Task: estimate the r²SCAN result for Ag1 Ba2 F2 Li1 Te2 (Pccm).
Answer: average volume per atom 24.9 Å3/atom

Q: What does the study of a defect in DD-RSH-CAM (on r2SCAN+rVV10's structures) give for interstitial H in LiTiO2F (C2/m)?
A: The E_C − E_D of interstitial hydrogen (DD-RSH-CAM) is 2.20 eV, the defect acceptor ionization energy E_A − E_V from DD-RSH-CAM is 6.83 eV and the deepest defect level from the nearest band edge (DD-RSH-CAM) is 2.20 eV.

Task: estimate the the study of a defect in HSE06 (with r2SCAN's lattice and size correction) result for interstitial H in CuHgTeBr (Pmma).
Answer: E_C − E_D (HSE06) 1.06 eV, acceptor transition level of the defect above the valence band maximum (HSE06) 0.71 eV, deepest defect level from the nearest band edge (HSE06) 0.71 eV and E_f(H_i⁺, E_F = E_VBM) from HSE06 referenced to H2(g) 1.23 eV

Task: estimate the r2SCAN+rVV10 result for GaAsO4 (Cmcm).
Answer: magnetic moment 0.00 μ_B/atom

Task: estimate the r2SCAN+U with independent particles and HSE06's gap result for Mn1 Ni3 O4 (I4/mmm) (gap: HSE06, wavelength: 589, thickness: 500).
Answer: absorption coefficient at 589 nm 0.00 per μm, theoretical maximum solar cell efficiency for a film 500 nm thick 1.5 %, electronic contribution to the relative permittivity at the independent-particle level 4.76 and Abbe number 20.9

Q: What does r²SCAN give for Hf5B6 (Cmmm)?
A: The incompressibility is 215 GPa.

Task: estimate the r²SCAN result for O6 Sr2 Ti1 Zr1 (P21/c).
Answer: average volume per atom 12.9 Å3/atom

Q: What does r²SCAN give for Ca2 O12 Re2 Tl1 V1 (C2/c)?
A: The average volume per atom is 14.0 Å3/atom.